Computed values

NaRa₂O₆Br (Fm3̄m, No. 225), -1.5% isotropic strain within the (001) plane by r2SCAN (remark: without LO-TO splitting) → maximum zone-center phonon frequency (no LO-TO splitting) 635 cm-1
Fe₃In (Pm3̄m, No. 221) by MACE-MPA-0 (machine-learned potential) (remark: without LO-TO splitting) → maximum zone-center phonon frequency (no LO-TO splitting) 218 cm-1